With PBEsol, we obtain for Fe4Pd2Pt3 (Fmm2) (remark: doubtful: the cell and its end members may not have kept one structure) an energy of mixing from Fe4Pd5 and Fe4Pt5 in the I4/mmm structure of -5.791 meV/atom.